Computed values

crystal  space group  theory  result
LiCaIrH6  F-43m  DFT-PBEsol  Hill shear modulus 29.78 GPa; Hill-averaged Young's modulus 74.52 GPa; c11 93.32 GPa; c12 28.15 GPa; c44 28.05 GPa
ordered ZnS0.5Se0.25Te0.25  I-4, tetragonal  PET-MAD-S 1.6 (machine-learned potential)  bulk modulus B 63 GPa